yttrium scandium nitride YSc2N3 in #11, (100) face, 5.6 Å film by DFT-HSE06 -> CBM depth below vacuum 2.6 eV